Compound, Space group, Case, Functional, Remark, Result
Cu3O16P4Sr3, No. 15, "(10-1)-oriented surface, SrO termination above O, P, O, O, Cu, O, PO, O, O, SrCu, O, O, PO, O, Cu, O, O, P, O, SrO, SrO, O, P, O, O, Cu, O and O, from the bulk band edges", HSE06, -, electron affinity (EA) 2.48 eV
YF3 (yttrium fluoride), -, "diffusion of interstitial W, orthorhombic, charge state +2, unpaired electrons: 2", r²SCAN, this method missed its lab check, migration barrier along [0 1 0] 1.79 eV
CdC6O4Cl2·3H2O, C2/c, "(010) surface, ending in 2 H over half a plane of O4H4 and 2 Cl, from the bulk band edges", HSE06, -, electron affinity (EA) 3.81 eV
P3RhSi3, No. 4, "(101)-oriented surface, Si termination above 2 P", r²SCAN, -, calculated band gap energy at the crystal face 0.47 eV